DFT results

Calculations on Ti2CP (P63/mmc) with r²SCAN yield a L* value of 74, an a* value of 1, a CIELAB yellow-blue coordinate b* of 0.00 and a CIELAB chroma C* of 1.
Calculations on NbRh6In5 (Cmmm) with r²SCAN yield a L* value of 79, an a* value of -1, a CIELAB yellow-blue coordinate b* of 1 and a CIELAB chroma C* of 2.
With r²SCAN, we obtain for Hf3Rh2CuGaAl2 (Amm2) a L* value of 79, an a* value of 1, a CIELAB yellow-blue coordinate b* of 1 and a CIELAB chroma C* of 1.
With r²SCAN, we obtain for Sc2CoNiAl4 (Amm2) a L* value of 78, an a* value of 1, a CIELAB yellow-blue coordinate b* of 1 and a CIELAB chroma C* of 1.
Calculations on ScHfCu2Ge2 (P3m1) with r²SCAN yield a L* value of 78, an a* value of 0.00, a CIELAB yellow-blue coordinate b* of 6 and a CIELAB chroma C* of 6.
With r²SCAN, we obtain for ZrNb (Pmmn) a L* value of 80, an a* value of 2, a CIELAB yellow-blue coordinate b* of 2 and a CIELAB chroma C* of 3.
Calculations on Ag7Au3Sn (P3m1) with r²SCAN yield a L* value of 90, an a* value of -2, a CIELAB yellow-blue coordinate b* of 14 and a CIELAB chroma C* of 14.
With r²SCAN, we obtain for Sr2MgZn4Ge3 (P-4m2) a L* value of 77, an a* value of 1, a CIELAB yellow-blue coordinate b* of -1 and a CIELAB chroma C* of 1.
With r²SCAN, we obtain for BaMgPdAg (R3m) a L* value of 80, an a* value of 4, a CIELAB yellow-blue coordinate b* of 8 and a CIELAB chroma C* of 9.
With r²SCAN, we obtain for Nb4ZnSnC2 (P-6m2) a L* value of 75, an a* value of 2, a CIELAB yellow-blue coordinate b* of 2 and a CIELAB chroma C* of 3.
With r2SCAN+rVV10, we obtain for SiTeSe (C2/m) a L* value of 62, an a* value of 9, a CIELAB yellow-blue coordinate b* of 18 and a CIELAB chroma C* of 20.
With r²SCAN, we obtain for Rh3PtB2 (Pm) a L* value of 79, an a* value of -1, a CIELAB yellow-blue coordinate b* of 8 and a CIELAB chroma C* of 8.